Computed values

A hydroxyl's H at an O vacancy holding two H (charge +2) in InGaZnO<sub>4</sub> quenched into the amorphous state at 270 K ps⁻¹ was studied in HSE06 on r2SCAN geometries (remark: such values missed their lab check, which had only other elements; a learned potential made the glass; some sites include a lasting rearrangement of the glass), where its avg. absolute ²H QCC (C_Q, 8 sites) equals 0.252 MHz, its unsigned quadrupolar coupling C_Q of the ²H nucleus, lowest value among 8 sites equals 0.221 MHz, its magnitude of the ²H NQCC C_Q, highest of 8 sites equals 0.268 MHz and its 1σ scatter of absolute ²H C_Q values over 8 sites equals 0.019 MHz.